First-principles data

| compound | symmetry | system | functional | formation energy [eV per atom] | measured |
|---|---|---|---|---|---|
| PtSe | P42/mmc | - | r2SCAN | -0.38 | - |
| BeLi<sub>2</sub>I<sub>4</sub> | I-4 | - | r2SCAN+rVV10 | -1.04 | - |
| Ga<sub>2</sub>GeO<sub>5</sub> | P-1 | - | r2SCAN+rVV10 | -2.04 | - |
| PdMn<sub>7</sub>N<sub>2</sub> | P4/mmm | - | r2SCAN | -0.42 | - |
| Ga<sub>3</sub>Se | R-3m | - | r2SCAN+rVV10 | -0.14 | - |
| AlCo<sub>2</sub>Si | Fm-3m | - | r2SCAN | -0.52 | - |
| Ga<sub>4</sub>Ti<sub>2</sub>Sc | I4/mmm | no spin | r2SCAN | -0.57 | - |
| CdSc<sub>2</sub>N | P6<sub>3</sub>/mmc | - | r2SCAN | -1.17 | - |
| AuRh<sub>3</sub>Mg<sub>4</sub> | I4/mmm | - | r2SCAN | -0.55 | - |
| Y4Mg3Tl | R-3m | - | r2SCAN | -0.23 | - |
| Ni3Sn-type Pt<sub>3</sub>U | - | no spin | r2SCAN | -0.76 | - |
| In<sub>2</sub>CuLiSe<sub>4</sub> | I-4 | - | r2SCAN | -0.80 | - |
| VMg<sub>4</sub>O<sub>5</sub> | R-3m | - | r2SCAN+U | -2.87 | - |
| CaPbAl4O8 | Imm2 | - | r2SCAN | -3.00 | - |
| TiHf<sub>4</sub>N<sub>5</sub> | R-3m | - | r2SCAN | -1.88 | - |
| Ga<sub>4</sub>Ti<sub>2</sub>Dy | I4/mmm | - | r2SCAN | -0.61 | - |
| MnLuO<sub>3</sub> | Pnma | - | r2SCAN+U | -3.00 | - |
| spinel Fe<sub>2</sub>CoO<sub>4</sub> | - | - | HSE06 | -1.71 | formation enthalpy = -1088.7 kJ/mol (cubic, 298 K) |
| NaInSn2 | P212121 | - | r2SCAN | -0.22 | - |
| Sc<sub>4</sub>CaO<sub>6</sub> | C2/m | - | r2SCAN | -3.39 | - |
| Rh<sub>6</sub>MnRe | P4/mmm | - | r2SCAN | -0.19 | - |
| Zr<sub>2</sub>Y<sub>3</sub>N<sub>4</sub> | P-3m1 | - | r2SCAN | -1.73 | - |
| Hg<sub>4</sub>Ag | Im-3m | - | r2SCAN | 0.07 | - |
| RuSi<sub>4</sub>P<sub>4</sub> | P1 | - | r2SCAN | -0.41 | - |
| FeMn<sub>3</sub> | Immm | - | r2SCAN | 0.05 | - |
| IrCoV | P6<sub>3</sub>/mmc | - | r2SCAN | -0.36 | - |
| NiCuGe<sub>2</sub>O<sub>6</sub> | P-1 | - | r2SCAN | -1.40 | - |
| V<sub>2</sub>Mg<sub>3</sub>O<sub>8</sub> | Cmce | - | r2SCAN+rVV10 | -2.88 | - |
| ZnIrHf | Cmcm | - | r2SCAN | -0.82 | - |
| Pb5Zr2Ti3O15 | Pmm2 | - | r2SCANh | -2.60 | - |
| TiCr<sub>3</sub>Mg<sub>2</sub>S<sub>8</sub> | R-3m | - | r2SCAN | -1.32 | - |
| scheelite-type ZrGeO<sub>4</sub> | - | - | HSE06 | -2.66 | - |